## Cu3Au-type VIr3, at 3 GPa
HSE06 hybrid DFT results
density of states within about 0.2 eV of the Fermi energy: 0.343 states/eV per atom
average v_F: 6.565 10⁵ m/s

## AuSn2 (space group No. 58)
AM05 results
enthalpy of formation: -0.16 eV/atom
measured: AuSn2 (Pbca): formation enthalpy -10.14 kcal/mol (298.15 K)